We ran HSEsol on a pair made of a calcium-on-gallium substitution and hydrogen at an interstitial site in wurtzite GaN (P6_3mc, #186) (most favourable atomic arrangement for each defect charge) (remark: not checked against measurements) and found that its lowest of the three principal elastic dipole components, charge +1, Fermi level pinned to the VBM (positive = lattice dilation) is 14.0 eV, its intermediate principal component of the defect elastic dipole in charge state +1, Fermi energy at the valence-band maximum, positive for a defect that expands the host is 19.0 eV and its largest eigenvalue of the defect force-dipole tensor at charge +1, with the Fermi level at the valence band edge (positive when the defect expands the lattice) is 19.4 eV.
We ran r²SCAN on HSE06 geometries on a pair made of a sulfur-on-nitrogen substitution and a zirconium-on-aluminum substitution in wurtzite AlN (charge -1, spin 1/2, about C1 symmetry, nucleus: Zr with 4 N at 2.13 to 2.50 Å and 1 S at 2.42 Å, part of the defect and with the most spin) (remark: hardly checked against measurements for such a metal; the ground state is unsure; much of the isotropic part may be the PAW potential's error; the isotropic part is numerically unsure by about 3 MHz; the orbital term is left out, and may be large; the isotropic part lacks core polarization; in a test radical the isotropic part was over 25% off the all-electron value) and found that its ⁹¹Zr Fermi contact term A_iso is 43.0 MHz.
We ran TASK on a Si vacancy close to the SiO2/strained Si0.75Ge0.25(110) interface (in-plane lattice constant of Si) (0.8 Å deep in Si0.75Ge0.25 from interface 1, site coordinated by 1 O and 3 Si) (remark: one site in one model; shallow levels aren't counted; includes a wider rearrangement of the stack; a charge may be bound only by the small cell) and found that its thermodynamically stable charge state for EF at the Si0.75Ge0.25 valence band maximum is 0.00 e and its thermodynamically stable charge state at EF = E_CBM in Si0.75Ge0.25 is -1 e.
We ran HSE06 on r²SCAN geometries on an O atom (bonded to 1 Ga and 2 Zn at 1.82 to 1.94 Å) (the lower in coupling of 2 such) in amorphous Ga-Zn mixed oxide with a molar Ga-to-Zn ratio of 1:1 (pristine, quenched model 5) (remark: such values missed their lab check; a learned potential made the glass) and found that its nuclear quadrupole coupling constant C_Q of ¹⁷O is 5.22 MHz.
When a free-standing (101) film of 6 cation layers cut from tetragonal (P42/nmc) HfO2 (indexed on a 3.6 × 3.6 × 5.2 Å cell, with 2 H2O taken up on each face, doped with 1 La for Hf and 1 interstitial H per 45 Å² cell, dopants in the outermost cation layer at the face with the lower vacuum level before doping) is calculated with r²SCAN+rVV10 (remark: not checked against measurements; includes the doped film's leaving its phase; sensitive to the arrangement of H), the Δ(ΔE_vac) on doping (higher minus lower vacuum-level face of the undoped film) is 2.53 eV.
We ran r²SCAN+rVV10 on the reaction AsH2* → AsH* + H* (decomposition of an adsorbed fragment; the group's H moves to a surface Sb atom that is three or more bonds from its site, and its As atom bonds to a surface Ga atom that is two bonds from its site) at two bonded surface atoms (Ga-AsH2 and Sb-H) on otherwise bare GaSb(110) (A = 1.58 nm² per surface cell) (remark: the surface rearranged as it relaxed) and found that its H-Sb bond length of the newly formed bond in the product is 1.70 Å and its As-Ga bond length of the newly formed bond in the product is 2.43 Å.
When the recoil ejection of Cl from the surface of Cl/Mo(100) at a coverage of 20.2 atoms/nm² (single trajectory, Cl bonded to 1 surface Mo atom and 2.27 Å lower than the highest atom, given 5.484 eV of kinetic energy along the outward normal, 0.79 nm² supercell, T = 0 K) is calculated with r²SCAN molecular dynamics, the height of the Cl atom above its initial position at 80.87 fs is 3.57 Å, the height of the Cl atom above its initial position at 96.6 fs is 4.08 Å, the height of the Cl atom above its initial position at 113.69 fs is 4.58 Å, the height of the Cl atom above its initial position at 132.02 fs is 5.07 Å and the height of the Cl atom above its initial position at 151.3 fs is 5.55 Å.
We ran HSE06 ΔSCF on r²SCAN geometries on a pair made of a zirconium-on-yttrium substitution and an yttrium vacancy in cubic Y2O3 (Ia-3, #206) (charge -2, on the Y site with 6 O at 2.28 Å and the Y site with 6 O at 2.25 to 2.33 Å, atom: O with 3 Y at 2.13 to 2.24 Å, 2.6 Å from the defect) (remark: such values missed their lab check) and found that its EB(O 1s) − EB(O 1s, perfect crystal) is -1.32 eV.
We ran r²SCAN+rVV10 on HfO2 (polar orthorhombic Pca2₁) doped with Er on 6.25% of the cation sublattice and charge-balanced by vacancies on 1.56% of O sites ((001) epitaxial film, biaxial strain of +2%, alloy modelled by one Hf30Er2O63 SQS, spatially uniform switching by oxygen transit through the metal planes, via Pbcm) (remark: this method missed its lab check; real films switch at far lower fields) and found that its ideal coercive field from the steepest point of the switching energy profile, forward is 17.8 MV/cm and its homogeneous-switching coercive field from the path's steepest slope, backward is 17.1 MV/cm.
When AlN, layered hexagonal, buckling suppressed by constraint, cation-site dopants Zn (25%) and Sn (25%) (σ = 0, single SQS configuration, Al24Zn12Sn12N48) is calculated with r²SCAN+rVV10 (remark: not checked against measurements), the lattice constant a is 3.413 Å and the c-axis length is 4.511 Å.
When vacancy-mediated chromium diffusion in VN (P-6m2, #187) (substitutional on the V site, paired with a V vacancy, chemical potentials limited by the elemental phases or spontaneous vacancy formation, competing compounds neglected) is calculated with r²SCAN (remark: this method missed its lab check; diffusion in real samples may be far faster), the diffusion activation energy at the equilibrium vacancy concentration under V-rich conditions is 7.12 eV and the diffusion activation energy at the equilibrium vacancy concentration under N-rich conditions is 4.41 eV.
When the aqueous cleavage of the Si-H bond of SiH(CH3)2-H (a cluster model of hydrogen-rich SiC or SiCO) by F⁻ (associative attack at 1 molar etchant, with 3 more water molecules included explicitly) is calculated with DLPNO-CCSD(T)/CBS//B3LYP-D4 plus ωB97M-V/SMD solvation (remark: this method missed its lab check; in ωB97M-V/SMD it lies below a neighboring minimum, so is no barrier from that side), the ΔG(isolated reactants → transition state 2) for cleavage of the Si–H bond at 25 °C is 101.2 kJ mol⁻¹.
When the gas-phase ligand exchange MoOF4 + (CH3)2NNH2 → MoO(CH3N(CH3)NH)F3 + HF is calculated with PW6B95-D3(BJ)//ωB97X-D3(BJ) (remark: the same calculation in ωB97M-V missed its lab check on activation energies), the activation enthalpy at 298 K relative to the separated reactants on the singlet surface is -31.8 kJ mol⁻¹.
We ran HSE06 on r²SCAN geometries on an O atom (bonded to 3 In and 1 Zn at 2.11 to 2.30 Å) in amorphous In-Ga-Zn oxide (In:Ga:Zn = 5:1:3) (defect-free, quenched sample 5) (remark: such values missed their lab check; a learned potential made the glass) and found that its nuclear quadrupole coupling constant C_Q of ¹⁷O is 3.59 MHz.
When the gas-phase ion-pair formation e⁻ + Ru(NH2)(hfac)(CO)2 → Ru(NH2)(CO)2⁺ + hfac⁻ + e⁻ (hfac: hexafluoroacetylacetonato) is calculated with PBE0-D3(BJ)//ωB97X-D3(BJ) (remark: not checked against measurements; a ground state's spin is unsure), the reaction threshold energy from thermochemistry at 0 K is 7.55 eV.
We ran r²SCAN on an O atom (bonded to 4 In; 3.69 Å from the defect) at an O vacancy holding one H (charge +1; as H on metal; the missing O was bonded to 2 In and 1 Ga; nearest metals Ga at 1.9 Å, In at 2.1 Å, In at 2.7 Å, In at 3.3 Å and In at 3.5 Å) in amorphous In-Ga mixed oxide with a molar In-to-Ga ratio of 2:1 (remark: not checked against measurements; a learned potential made the glass; without the cell's charged background, about 0.2 eV higher per unit of positive charge; with the core hole its sign may differ) and found that its O 1s BE shift (initial state only) vs. mean O BE of the defect-free film is 0.07 eV and its change in the atom's initial-state O 1s binding energy on introducing the defect is 0.03 eV.
We ran r²SCAN+rVV10 on single N adatom on a freestanding 1T-SnSe2 monolayer (remark: the same atoms are lower as another defect; not checked against measurements) and found that its E_form (neutral, from N2 gas) is 2.81 eV.
When the protolysis reaction TiCl4(g) + CH3C(O)OH(g) → Ti(CH3C(O)O)Cl3(g) + HCl(g) is calculated with CCSD(T)//ωB97X-D3(BJ) (remark: the same calculation in ωB97M-V missed its lab check on transition metals' reaction enthalpies), the enthalpy of reaction at 298 K is 1.4 kJ mol⁻¹.
We ran r²SCAN + T-matrix and Boltzmann transport on Co on Zn's site in wurtzite ZnO (P63mc) (charge +1, 4 unpaired electrons, no free-carrier scattering, 1e20 defects/cm³) (remark: this method missed its lab check on dopants that give free carriers; leaves out scattering by the defect's spin or reorientation; the change in the bonds probably reaches beyond the atoms calculated) and found that its mean inverse phonon lifetime at 1.5 THz from the defect mass difference alone is 0.0095 ns⁻¹, its mean inverse phonon lifetime at 2 THz from the defect mass difference alone is 0.034 ns⁻¹, its mean inverse phonon lifetime at 3 THz from the defect mass difference alone is 0.48 ns⁻¹ and its mean inverse phonon lifetime at 4 THz from the defect mass difference alone is 0.83 ns⁻¹.
When a copper-on-silicon substitution in 3C-SiC (F-43m, #216) (total magnetic moment 3 μB for q = 0 and 2 μB for q = -1) is calculated with HISS (remark: the spin is unsure; such values missed their lab check), the luminescence band width at 0 K for capture of an electron by the defect with charge 0 is 0.30 eV and the luminescence band width at 0 K for capture of a hole by the defect with charge -1 is 0.33 eV.
When the aqueous reaction of HF with Si(NH2)2(OH)–NHSiH3 (a molecular model of silicon nitride) to cleave the Si–N linkage (no additional explicit H2O molecules, 1 mol/L etchant, associative route) is calculated with DLPNO-CCSD(T)/CBS//B3LYP-D4 plus ωB97M-V/SMD solvation (remark: this method missed its lab check; the change with temperature is unreliable; probably overstates the barrier, as another protonated group would leave first; ωB97M-V's Si-N barriers are far below those from measured etch rates), the log10 of the pseudo-first-order Eyring rate constant per bond in s⁻¹ at 80 °C and 1 mol/L etchant is -4.8.
We ran HSE06 ΔSCF on r²SCAN geometries on the nearest metal to an H on metal at an O vacancy holding one H (charge -1; with two electrons trapped on metals) in amorphous phase of In-Ga-Zn-O with 3:2:1 cation stoichiometry (remark: not checked against measurements; a learned potential made the glass; most sites may ionize in a larger cell; some sites include a lasting rearrangement of the glass; most sites are probably less stable than at charge +1) and found that its 1σ width of the Ga 2p core-level shift (CLS) distribution for the 15 sites where that species is Ga is 0.35 eV, its 1σ width of the In 3d core-level shift (CLS) distribution for the 12 sites where that species is In is 0.26 eV and its 1σ width of the Zn 2p core-level shift (CLS) distribution for the 4 sites where that species is Zn is 0.35 eV.
When a pair made of a substitutional sulfur impurity and hydrogen at an interstitial site in cubic diamond (C) (charge 0, spin 1/2, about Cs symmetry, nucleus: C with 3 C at 1.47 to 1.55 Å and 1 S at 1.71 Å, 1.71 Å from the atom with the most spin, mean of 2 alike) is calculated with DD-PBE0 on HSE06 geometries, the isotropic ¹³C hyperfine coupling constant is 62.0 MHz, the dipolar part of the ¹³C hyperfine interaction, (A∥ − A_iso)/2 is 7.20 MHz and the site spin magnetisation (Voronoi-cell integration) is 0.079 electrons.
We ran DFT-LDA on Co-substituted wurtzite ZnO (4.17% cation-site substitution) (σ = 0, single SQS configuration, Zn46Co2O48) (remark: not checked against measurements) and found that its lattice constant a is 3.186 Å and its c-axis length is 5.153 Å.
When an O atom (bonded to 3 Ga; 3.27 Å from the defect) at an O vacancy holding two H (charge +2; as one H on metal and a hydroxyl; the missing O was bonded to 2 Ga and 2 Zn; nearest metals Ga at 1.9 Å, Zn at 1.9 Å, Ga at 2.4 Å, Zn at 2.5 Å and Zn at 3.3 Å) in amorphous Ga-Zn mixed oxide with a molar Ga-to-Zn ratio of 2:1 is calculated with LAK on r²SCAN geometries (remark: such values missed their lab check; a learned potential made the glass), the nuclear quadrupole coupling constant C_Q of ¹⁷O is 4.44 MHz.
We ran HSE06 on r²SCAN geometries on a Ga atom (bonded to 4 O; 3.69 Å from the defect) at an O vacancy holding two H (charge 0; as two H on metals; the missing O was bonded to 2 In and 2 Zn; nearest metals In at 2.2 Å, In at 2.2 Å, Zn at 2.4 Å, Zn at 3.1 Å and Zn at 3.1 Å) in amorphous phase of In-Ga-Zn-O with 2:1:3 cation stoichiometry (remark: such values missed their lab check; a learned potential made the glass) and found that its ⁷¹Ga QCC (C_Q) is 8.4 MHz.
We ran PBEsol on HSE06 geometries on C on O's site next to Mg on Zr's site in monoclinic ZrO2 (P21/c) (charge 0, spin 1, on the O site with 3 Zr at a mean 2.09 Å, about C1 symmetry, nucleus: Zr with 6 O at 2.11 to 2.20 Å and 1 C at 2.36 Å, 2.36 Å from the atom with the most spin) (remark: the isotropic part is numerically unsure by about 3 MHz; the isotropic part lacks core polarization) and found that its ⁹¹Zr Fermi contact term A_iso is -31.2 MHz.
We ran HSE on a near-interface N vacancy complexed with 2 F atoms at HfO2/GaN(0001) (1.5 Å into the GaN from its (0001) gallium-face interface with HfO2 (interface 1)) (remark: one site in one model; the defect moves or rebonds away from this site; includes a wider rearrangement of the stack; not checked against measurements) and found that its binding energy (positive if bound) relative to 2 separate atoms of interstitial F 5.1 Å into the GaN (Fermi level at the VBM of GaN) is 7.44 eV, its binding energy (positive if bound) relative to 2 separate atoms of interstitial F 5.1 Å into the GaN (Fermi level at mid-gap of GaN) is 7.44 eV and its binding energy (positive if bound) relative to 2 separate atoms of interstitial F 5.1 Å into the GaN (Fermi level at the CBM of GaN) is 4.37 eV.
When the band of the C-C stretch of CH3 bonded to C (mixed with the rock of CH3 bonded to C; skeletal bend at C bonded to three C and O; the higher in wavenumber of 2 such; 2 modes per cell) at the reacting site after the step O-HfCl3* + tBuOH → O-HfCl2(OtBu)* + HCl (earlier: HfCl4 binds at O-H and loses Cl as HCl) on α-cristobalite SiO2(101) with 4.9 single silanols per nm² (1.6 nm² cell) is calculated with rev-vdW-DF2 (remark: the product may have lower forms), the average bond length for the stretching mode is 1.527 Å.
When a tungsten-on-aluminum substitution in sapphire (Al2O3) (growth conditions chosen to minimise the dopant's formation energy, chemical potentials of 0 eV (W) and -3.49 eV (Al) referenced to the elements) is calculated with r²SCAN with HSE06 band edges (remark: not checked against measurements), the ΔEf(q = +2) with the Fermi energy at the VBM is -4.20 eV, the ΔEf(q = +1) with the Fermi energy at the VBM is -0.99 eV, the ΔEf(q = 0) with the Fermi energy at the VBM is 3.36 eV, the ΔEf(q = -1) with the Fermi energy at the VBM is 10.55 eV, the ΔEf(q = -2) with the Fermi energy at the VBM is 18.33 eV and the formation energy with the Fermi level at midgap is 3.07 eV.
We ran r²SCAN on an In atom (bonded to 5 O; to 6 O without the defect; 3.41 Å from the defect) at an O vacancy holding one H (charge +1; as H on metal; the missing O was bonded to 3 In; nearest metals In at 2.1 Å, In at 2.2 Å, In at 2.5 Å, Zn at 3.1 Å and Zn at 3.1 Å) in amorphous In-Zn oxide (In:Zn = 2:1) (remark: such values missed their lab check, which had only other elements; a learned potential made the glass) and found that its ¹¹⁵In nuclear quadrupole coupling constant (C_Q) is 241 MHz and its electric field gradient asymmetry parameter is 0.53.
We ran BEEF-vdW on rev-vdW-DF2 geometries on an ordered monolayer of the thiol C4H10S (R-SH → RS* + ½ H2, R = butyl) on adsorbate-free Nb(110) surface (packing density 4.34 molecules/nm², 1 per supercell) (remark: not checked against measurements) and found that its energy of reaction per attached molecule starting from the unfunctionalised substrate and the gas (negative if downhill) is -2.68 eV and its bare-surface work function Φ0 is 4.68 eV.